Calculated properties

K5Fr2O2Cl3 (I4/mmm) / r²SCAN+rVV10 / field gradient Vzz (Fr): -22.7 ×10²¹ V/m² / field gradient's asymmetry (Fr): 0.00 / field gradient Vzz (O): 0.33 ×10²¹ V/m² / field gradient's asymmetry (O): 0.00 / quadrupole coupling size (O): 0.204 MHz / highest NQR line (O): 0.061 MHz
Y4As3Te (Pmmm) / r²SCAN+rVV10 / interband ε2 (3 eV): 9.7 / interband ε2 (5 eV): 9.9
TeS2O8 (C2/m) / r²SCAN+rVV10 / bulk over shear modulus: 2.33 / longitudinal sound speed: 3.33 km/s / transverse sound speed: 1.74 km/s / mean sound speed: 1.94 km/s / Debye temperature: 244 K / minimum lattice thermal conductivity: 0.67 W/(m K)
TaThLaN4 (I4mm) / DFT-r2SCAN / theoretical band gap: 0.45 eV